Simulation summary

revPBE gives Co₈TaTi₃ in #160 (remark: doubtful: it includes the strain energy of another functional's geometry) a formation energy per atom of -0.22 eV atom⁻¹.

MACE-MPA-0 (machine-learned potential) predicts that TlZnLa in #194 has a formation energy per atom of -0.37 eV atom⁻¹.

DFT (PBE) predicts that vacancy-ordered double perovskite Rb2HfCl6 in Fm-3m has a formation energy per atom of -2.03 eV atom⁻¹.

DFT (PBE) gives PtGe3SeSTe2 in Pm a formation energy per atom of -0.06 eV atom⁻¹.

DFT (PBE) predicts that Al₂NiRu in #123 (remark: doubtful: it includes the strain energy of another functional's geometry) has a formation energy per atom of -0.67 eV atom⁻¹.

DFT (r2SCAN) gives Ta₃AgO₈ in #59 (remark: doubtful: it includes the strain energy of another functional's geometry) a formation energy per atom of -2.71 eV atom⁻¹.

MACE-MPA-0 (machine-learned potential) predicts that YB₅C in #99 has a formation energy per atom of -0.34 eV atom⁻¹.

PET-OMat-S (machine-learned potential) gives Sn₂Ir₃Mn₃ in #99 a formation energy per atom of -0.01 eV atom⁻¹.

rev-vdW-DF2 predicts that Zn₂Sb₂Te₅ in #164 (remark: doubtful: it includes the strain energy of another functional's geometry) has a formation energy per atom of -0.15 eV atom⁻¹.

DFT (PBEsol) gives ThSi2 in P6/mmm a formation energy per atom of -0.68 eV atom⁻¹. In the lab, ThSi2 (P6/mmm) shows a formation enthalpy of -174.1 kJ/mol (hexagonal, 298 K).

PET-OMat-S (machine-learned potential) predicts that NiPtPdFe in #47 has a formation energy per atom of -0.15 eV atom⁻¹.

SevenNet-0 (machine-learned potential) predicts that Cu₂K₃Rb₃O₂ in #115 has a formation energy per atom of -0.38 eV atom⁻¹.

DFT (PBE) gives Zr₂GeSiO₈ in #82 a formation energy per atom of -2.76 eV atom⁻¹.

WC predicts that CoRu3GeSi3 in Pm (remark: doubtful: it includes the strain energy of another functional's geometry) has a formation energy per atom of -0.48 eV atom⁻¹.

DFT (PBE) gives Y₂LiSi₂ in #127 a formation energy per atom of -0.67 eV atom⁻¹.

DFT (PBE) gives La2HfCo16 in R3m a formation energy per atom of -0.08 eV atom⁻¹.

DFT (PBEsol) predicts that Fe₃Mn in #65 (remark: doubtful) has a formation energy per atom of 0.04 eV atom⁻¹.

LAK predicts that NbBiBa₂O₆ in #123 (remark: doubtful: it includes the strain energy of another functional's geometry) has a formation energy per atom of -2.56 eV atom⁻¹.

PBE+U predicts that Ni₅Ti₂Li₅O₁₂ in #5 has a formation energy per atom of -2.14 eV atom⁻¹.

rSCAN gives Au4OS in P-43m (remark: doubtful: it includes the strain energy of another functional's geometry) a formation energy per atom of -0.02 eV atom⁻¹.

DFT (r2SCAN) predicts that In4PO4I in C2/m has a formation energy per atom of -1.13 eV atom⁻¹.

DFT-LDA predicts that ordered Zr₀.₅Ti₀.₅O₂ in #5 (remark: doubtful: it includes the strain energy of another functional's geometry) has a formation energy per atom of -3.29 eV atom⁻¹. In the lab, ZrTiO4 (Pbcn) shows a formation enthalpy of -2024.1 kJ/mol (298 K).

SCAN predicts that LaScO3 in P3m1 (remark: doubtful: it includes the strain energy of another functional's geometry) has a formation energy per atom of -3.67 eV atom⁻¹.

DFT (r2SCAN) gives Ga₄InP₃Sb₂ in #8 (remark: doubtful: it includes the strain energy of another functional's geometry) a formation energy per atom of -0.33 eV atom⁻¹.